Computed values

[RPBE//rev-vdW-DF2] bond scission in adsorbed N2H4 to give 2 NH2* on Ru(0001): E_TS − E_IS, with the adsorbed reactant as initial state = 0.29 eV, energy of the activated complex relative to the reactant in the gas phase = -0.49 eV
[r²SCAN+rVV10//rev-vdW-DF2] elementary step Al(CH3)* → Al* + CH3* on the (321) surface of molybdenum (remark: the same calculation in rev-vdW-DF2 missed its lab check): E_TS − E_IS, with the adsorbed reactant as initial state = 0.14 eV